r2SCAN predicts that RbMgAsBr3Cl3 (space group P1) has a cell volume per atom of 32.3 Å^3/atom.
vdW-DF gives Sr2ZrFeO6 (space group Fm-3m) a net magnetization of 0.20 Bohr magnetons per atom.
vdW-DF2 predicts that CaIrCoSi2 (space group I-4m2) has a single-crystal elastic constant C33 of 170.6 GPa, a single-crystal elastic constant C44 of 67.35 GPa, a Hill-averaged Poisson ratio of 0.236, a polycrystalline P-wave velocity of 5.434 km/s, a polycrystalline shear wave velocity of 3.194 km/s and a Debye characteristic temperature from elastic data of 408.6 K.
MACE-MPA-0+D3(BJ) (machine-learned potential) predicts that Sr4PBiO (space group I4mm) has a formation energy from the elements of -1.61 eV/atom.